Crystal & Case & Method & Remark & Reaction energy per molecule relative to the uncoated surface and gas-phase molecules (negative = favorable) [eV] \\
\hline
bare Cu(111) & ordered monolayer of the phosphonic acid C10H6F17O3P (R-PO(OH)2 → RPO3H* + ½ H2, R = 1H,1H,2H,2H-perfluorodecyl), 2.6 molecules per nm², 1 per cell & optB88-vdW on rev-vdW-DF2 geometries & not checked against measurements & -1.97 \\